{"compound": "NiPd2O3", "space_group": "Pmm2", "method": "r²SCAN+U", "formation energy [eV per atom]": -0.8}
{"compound": "Pt4Au5P", "space_group": "P-42m", "method": "r²SCAN", "net magnetic moment [μB per atom]": 0.0}
{"compound": "Mg2V2(PO4)2(OH)F", "space_group": "P-1", "method": "r²SCAN+U", "formation energy [eV per atom]": -2.6}
{"compound": "NiMoN2", "space_group": "Amm2", "method": "r²SCAN", "formation energy [eV per atom]": -0.3}
{"compound": "ZrCoPd2", "space_group": "P3m1", "method": "r²SCAN", "density [g/cm³]": 10.02, "energy above competing phases [meV/atom]": 89, "cohesive energy [eV/atom]": 5.20, "states at Fermi level [per eV per atom]": 0.42}
{"compound": "Ti4MoC2N3", "space_group": "P6_3/mmc", "method": "r²SCAN", "formation energy [eV per atom]": -1.4}
{"compound": "W4MnSi2", "space_group": "Immm", "method": "r²SCAN", "net magnetic moment [μB per atom]": 0.0}
{"compound": "YNb2O6 (010) surface", "space_group": "Pnma", "method": "r²SCAN", "surface energy [J/m²]": 1.3}